DFT results

CoPtCu5 (#160); r²SCAN; ΔH_f: 0.02 eV atom⁻¹
Ta4Pt5Pd (P4/mmm), +1.5% uniaxial strain along [100]; PET-OMAD-S (machine-learned potential); E_strain: 2.998 meV per atom; uniaxial stress σ (positive in tension): 3.862 GPa
YCu7O12 (#204); MACE-MPA-0 (machine-learned potential); ΔH_f: -0.99 eV atom⁻¹
Li2AgF3 (P-3m1); EV93; electron band mass: 1.17 mₑ
Mg3PdGa3Sn2 (#189); PET-MAD-S 1.6 (machine-learned potential); ΔH_f: -0.24 eV atom⁻¹
Co3CuAl4 (#156); rVV10; bulk elastic modulus: 120 GPa
Ga4NP2As (#156); optPBE-vdW; ΔH_f: -0.23 eV atom⁻¹
Zr2WSi2 (#127), +2.4% biaxial strain in the (001) plane; TM; reflectivity at 589 nm: 49.94 %; absorption index k at 589 nm: 2.755; n at 193 nm: 2.119; absorption index k at 193 nm: 2.607
La3Li2Sn2 (#71), -2.4% biaxial strain in the (001) plane; AM05; mean density of states in a window of roughly ±0.2 eV centred on E_F: 1.062 states/eV per atom
Sc4CoAg3 (#123), +3.6% uniaxial strain along [001]; BLYP; magnetization M: 0.05 Bohr magnetons per atom
Zr2TiV6Mn3 (#71), -0.5% uniaxial strain along [001]; PBEsol; average volume per atom: 13.8 Å³ per atom
Ni5InCu4Bi2 (#8); r²SCAN; mean density of states in a window of roughly ±0.4 eV centred on E_F: 0.557 states/eV per atom
InAlCl6 (#5), +1.5% uniaxial strain along [100]; HSE06+D3; average volume per atom: 25.6 Å³ per atom
Hf2ZrGeO8 (#65); evGW0@PBEsol; computed E_gap: 4.40 eV
Br3F (#36); rev-vdW-DF2; average volume per atom: 27.1 Å³ per atom
BaBiF6 (R-3m); r²SCAN; unit-cell edge length a: 7.649 Å; cell length c: 7.692 Å; theoretical density: 5.883 g/cc; average nearest-neighbor distance: 2.224 Å; smallest first-neighbour distance of barium: 2.795 Å; longest Ba–neighbour distance in the first coordination sphere: 2.938 Å